## Al (No. 225), isotropic in-plane tensile strain, (100) orientation, out-of-plane lattice spacing optimized
r²SCAN results
distance between the Al-Al neighbours that the load stretches most (at 9% biaxial strain): 3.074 Å
distance between the Al-Al neighbours that the load stretches most (at 9.5% biaxial strain): 3.088 Å
distance between the Al-Al neighbours that the load stretches most (at 10% biaxial strain): 3.102 Å